Computed values

Formula, Space group, Theory, Screening wave vector [Å⁻¹]
Ti2GeO6, I41/amd, a fit to the RPA's screening (on r2SCAN's bands), 1.39